Calculated properties

formula	space group	case	theory	remark	result
heavily doped GaAs (F-43m) with 3.12% substitution of Ga by Hf ([Hf] = 6.9×10²⁰ cm⁻³)	-	neutral dopants in a periodic supercell, undoped r2SCAN lattice parameters, without SOC	r²SCAN	not checked against measurements; dopant states pin the Fermi level, so the carrier count is an estimate	centroid of the lowest majority-spin Hf d-derived conduction-band level above the VBM 1.43 eV; E_min(Hf d, majority spin, CB) − E_VBM 1.31 eV; top of the lowest spin-majority Hf d-derived band in the CB, measured from the VBM 1.58 eV; fractional occupation of the lowest-energy majority-spin Hf d level in the CB 45 %; PDOS weight on Hf of the lowest majority-spin Hf-d conduction-band level 60 %
an O vacancy near the interface of SiO2 on Si0.75Ge0.25(110) strained to Si	-	3.4 Å into the amorphous SiO2 from interface 2, at a site bonded to 2 Si	HSE06	one site in one model; the carrier is trapped on other atoms nearby; its rebonding leaves an atom further out short of a bond	shortest distance between Si atoms on opposite sides of the vacancy, charge state +1 5.23 angstrom; Hirshfeld spin on the main spin-bearing atom, Si, q = +1 0.52 μ_B
pristine InP(110) surface	-	etch step *PH2 + *PH → *P + PH3(g) (PH3 forming from PH2 and a neighbouring PH; once the site has reacted with 3 HF), 1.47 nm² surface cell	r2SCAN+rVV10	the initial surface may have a lower form; the reference surface relaxed to a lower form; the saddle covers only a later part of the step	ZPE correction to the activation energy -0.10 eV
Pd(110)/wz-Al₀.₆₇Sc₀.₃₃N(0001)/Pd(110) heterostructure under short-circuit conditions	-	8-cation-plane film with zigzag chains of the minority cation, fcc Pd strained to the film lattice, abrupt single-domain model, at the interface P points to	r2SCAN+rVV10	not checked against measurements; the electrode is strained by up to 5.6%; an electrode reconstructed	surface density of contacts between the film's N and the electrode's Pd 3.6 per nm²; min. contact length (film N to electrode Pd) 2.33 angstrom; mean contact distance d(N_film–Pd_electrode) 2.37 angstrom; surface density of contacts between the film's Al and the electrode's Pd 16.9 per nm²; min. contact length (film Al to electrode Pd) 2.49 angstrom; mean contact distance d(Al_film–Pd_electrode) 2.66 angstrom
amorphous-phase As₂Se₃	-	one HF molecule	transition-state theory on r2SCAN on r2SCAN+rVV10 geometries	not checked against measurements; a learned potential made the glass; may hold only below about 10^3 Pa; uncertain by an order of magnitude or more; a real film may be far more permeable; in some cells a lower path may be missing, or the gas only turns or shifts at the saddle	log10 of the permeation coefficient in mol/(m·s·Pa) (low-pressure limit, 25 °C, median of 5 cells) -21.4
α-quartz silica	P3₂21	complex formed by fluorine in an interstitial position and sulfur on the oxygen site (Fᵢ–S_O), charge-state-specific ground-state geometry	HSE06	not checked against measurements	algebraically smallest eigenvalue of P_ij, the elastic dipole tensor, in the +1 charge state with E_F at the valence-band edge (positive if the crystal expands) 0.7 eV; intermediate principal double-force moment of the defect (elastic dipole, positive = expansive), charge +1, Fermi level at the top of the valence band 3.5 eV; largest principal value of the elastic dipole tensor in charge state +1 with the Fermi level at the VBM (positive for lattice expansion) 9.4 eV
Fe on In's site near the interface of amorphous HfO2 on amorphous In3GaZn2O8	-	0.7 Å into the amorphous In3GaZn2O8 from interface 2, at a site bonded to 6 O	HSE06	one site in one model; the glass itself may hold the carrier; includes a wider rearrangement of the stack; not converged with the cell's size; includes rebonding	vertical trap level E_T − E_V(a-In₃GaZn₂O₈) for charge +2 → +1 1.38 eV; E_relax after vertical transition (+2 → +1) 1.21 eV; mass-weighted structural difference between the equilibrium geometries in charge states +2 and +1 4.8 amu^½ Å
the reaction Si2Cl6* → SiCl2SiCl3* + Cl* on Co/Si-terminated CoSi(100) precovered with 2.6 acac per nm²	-	1.56 nm² cell, acac: acetylacetonate	harmonic transition-state theory on optB88-vdW//rev-vdW-DF2	the same calculation in rev-vdW-DF2 missed its lab check on clean surfaces' barriers; getting through the layer probably has a higher barrier; may be too fast, as any rise to the separated fragments isn't counted	log10 k_fwd (s⁻¹) at 200 °C 4.3; log10 k_fwd (s⁻¹) at 300 °C 5.5; log10 k_fwd (s⁻¹) at 400 °C 6.4; log10(reaction probability per collision from the gas) at 300 °C, site blocking by the layer ignored -5.3
amorphous In-Ga-Zn-O (In:Ga:Zn = 1:1:2)	-	Zn atom (bonded to 4 O; 3.31 Å from the defect) at an O vacancy with one H 4.8 Å away (charge -1; as H on metal; the missing O was bonded to 1 In and 2 Zn; the metals nearest to the vacant site are In at 1.4 Å, Zn at 2.0 Å, Zn at 2.5 Å, Zn at 3.1 Å and Zn at 3.3 Å)	LAK on r2SCAN geometries	such values missed their lab check; a learned potential made the glass; metals trap two of the electrons, and in HSE06 such forms are almost never as stable as charge +1	⁶⁷Zn NQCC (C_Q) 33.3 MHz
gaseous CoCl2(AsH3)	-	name: (arsine)dichlorocobalt	binary-encounter-Bethe (BEB) theory on G0W0 levels//ωB97X-D3(BJ)	not checked against measurements	k_iz (Maxwellian, T_e = 2 eV) 3.4e-16 m³/s; k_iz (Maxwellian, T_e = 3 eV) 3e-15 m³/s; k_iz (Maxwellian, T_e = 5 eV) 2e-14 m³/s; k_iz (Maxwellian, T_e = 10 eV) 1e-13 m³/s
initially bare Ge(100), with buckled dimers (p(2×2)), after adsorbing 12.5 N per nm²	-	1.28 nm² cell	rev-vdW-DF2//r2SCAN+rVV10	a rebuilt layer, which a real surface needn't reach; r2SCAN+rVV10 missed its lab check on level shifts	vacuum level offset between the modified and unmodified surfaces (modified minus unmodified), referenced to the bulk-like region of the slab 0.07 eV
amorphous InZnO_x (In/Zn = 1/5)	-	In atom (bonded to 6 O at 2.06 to 2.55 Å), defect-free, melt-quenched sample 3	r2SCAN with semicore states	such values missed their lab check, which had only other elements; a learned potential made the glass	indium-115 quadrupolar coupling C_Q 192 MHz